First-principles data

InGaZnO4 in the amorphous state, O atom (bonded to 1 Ga and 2 Zn; 3.22 Å from the defect) at an O vacancy (charge +2; the missing O was bonded to 2 In and 1 Zn; nearest metals Zn at 2.0 Å, In at 2.1 Å, In at 2.3 Å, Zn at 2.7 Å and Zn at 3.1 Å) by HSE06 on r2SCAN geometries (remark: such values missed their lab check; a learned potential made the glass) => nuclear quadrupole coupling constant C_Q of ¹⁷O 5.14 MHz
alpha-quartz SiO2, point defect F_O, C1-symmetric defect with net charge +1 by RPBE at r2SCAN's lattice => average distance between the defect F atom and 2 neighboring Si atoms 1.782 Å